Simulation summary

orthorhombic H6 Mn2 Th1 [Imm2] was studied in DFT-r2SCAN, where its mass per unit volume equals 7.10 g/cm3, its ΔE vs. competing phases equals 61 meV/atom, its cohesive energy per atom equals 3.19 eV atom⁻¹ and its DOS at EF equals 0.15 per eV per atom.